Computed values

LDA+SOC gives trigonal GaGe<sub>2</sub>SbTe<sub>5</sub> in P3m1 (+1.5% biaxial strain in the (0001) plane) (remark: doubtful) a DOS near E<sub>F</sub> (about ±0.2 eV) of 0.297 states/eV per atom. GW (G0W0@PBE) gives tetragonal AlGaN<sub>2</sub> in P4/mmm a calculated bandgap energy of 1.94 eV. r2SCAN gives monoclinic MoNb<sub>3</sub>Ru<sub>5</sub>Ti in Pm (+3% uniaxial strain along [100], other dimensions held) a calculated bandgap energy of 0.00 eV. HSE06 gives cubic diamond (carbon) a calculated bandgap energy of 5.28 eV. When C (Fd-3m) is measured, the band gap is 5.45 eV (diamond, 298 K). WC predicts that ReFe2Si in Fm-3m (on the lattice of MnFe2Si) has a magnetization M of 0.63 μB per atom. MACE-MPA-0 (machine-learned potential) predicts that a two-dimensional crystal of MoTe<sub>4</sub>W (-1% uniaxial strain along a shortest lattice vector) has an E<sub>strain</sub> of 0.663 meV atom⁻¹ and a uniaxial stress (tension positive) of -0.579 N/m. PBE+D3(BJ) gives trigonal Hg<sub>2</sub>SeTe in P3m1 (+2.4% uniaxial strain along [11-20]) an atomic volume of 32.4 Å3/atom. SevenNet-l3i5 (machine-learned potential) gives trigonal Au<sub>2</sub>InPd in P3m1 an E<sub>f</sub> of -0.12 eV per atom. MACE-MPA-0 (machine-learned potential) gives L12 LaPd<sub>3</sub> (remark: without LO-TO splitting) an ω<sub>max</sub>(Γ) of 128 1/cm. PET-MAD-S 1.6 (machine-learned potential) predicts that LuIn2GaO6 in R3 has a Hill-averaged shear modulus G<sub>H</sub> of 70.92 GPa, a Hill-averaged Young's modulus of 187.7 GPa, an elastic stiffness constant C<sub>11</sub> of 307.0 GPa, an elastic stiffness constant C<sub>12</sub> of 160.2 GPa, an elastic stiffness constant C<sub>13</sub> of 113.8 GPa and an elastic stiffness constant C<sub>33</sub> of 235.5 GPa. PBEsol predicts that CuAu-I-type MnPd (+5.4% shear strain between [100] and [001]) has a magnetization M of 0.00 μB per atom. rVV10 gives hexagonal gallium nitride (GaN) in P6<sub>3</sub>/mmc (remark: doubtful) a directionally averaged hole effective mass (harmonic mean) of 1.637 m_e. Experiment gives GaN (wurtzite, P63mc) a hole mass of 0.8 m_e. r2SCAN predicts that orthorhombic Hf<sub>2</sub>KLaO<sub>6</sub> in Amm2 has a cell length a of 8.237 Å, a length of lattice vector b of 5.768 Å, a length of lattice vector c of 5.782 Å, a density of 7.628 g/cc and a nearest-neighbor distance averaged over all atoms of 2.187 Å. GLLB-SC predicts that Sn3GeO4 in C2/m (at 6 GPa) (remark: doubtful) has a directionally averaged hole effective mass (harmonic mean) of 1.494 m_e. PBE gives monoclinic Al<sub>4</sub>SSe<sub>2</sub>Te in Cm a density of 3.511 g/cc, a nearest-neighbor distance averaged over all atoms of 2.510 Å, a cell length a of 11.14 Å, a length of lattice vector b of 6.154 Å, a length of lattice vector c of 7.984 Å and a lattice angle β of the conventional cell of 132.6 °. PET-OMat-S (machine-learned potential) gives monoclinic AlGa<sub>5</sub>P<sub>6</sub> in Pm (+3% biaxial strain in the (001) plane) an E<sub>strain</sub> of 19.61 meV atom⁻¹ and a mean in-plane normal stress in the tension-positive convention of 4.769 GPa.